r2SCAN+rVV10 with independent particles and HSE06's gap, at long wavelengths run on α-SnSe in Pnma, gap: HSE06, wavelength: 589, thickness: 500 finished: index of refraction n(λ → ∞) at the independent-particle level = 3.841, long-wavelength birefringence in the independent-particle approximation = 0.189; vs experimental value: refractive index 3.595 (long-wavelength limit, n infinity)